Computed values

formula & system & functional & remark & result \\
\hline
substrate-free Hf$_{0.5}$Zr$_{0.5}$O$_2$ film 8 cation layers thick, cut parallel to the (011) plane of the monoclinic P21/c crystal & alternating Hf/Zr layers, coverage of 3 HCl per 38 Å² surface cell on each side & r2SCAN+rVV10 & not checked against measurements; some molecules are loosely bound and turn easily; sensitive to the arrangement of H & mean length of the bonds from μ_3-OH to cations on the lower-vacuum-level face 2.24 Å; mean QTAIM charge of OH bonded to 3 cations at the surface with the lower vacuum energy level -0.70 e; mean d(cation–H$_2$O) for H$_2$O bonded to 1 cation on the face with lower E$_{vac}$ 2.27 Å; average Bader charge of H$_2$O bonded to 1 cation on the surface with the lower vacuum level 0.03 e \\
a free-standing (-101) film of 8 cation layers cut from monoclinic (P21/c) ZrO2 & with 4 H2O taken up on each face per 35 Å² cell & r2SCAN+rVV10 & not checked against measurements & mean metal–ligand bond length of surface OH species attached to 3 metal centres 2.29 Å; mean net Bader charge of OH bridging 3 cations at the surface -0.70 e; mean net Bader charge of H$_2$O attached to 1 cation at the surface -0.01 e \\